Calculated properties

With DFT-r2SCAN, we obtain for CuFeSc2O5 in P-6m2 a shear elastic modulus of 55 GPa and a Young's modulus of 149 GPa.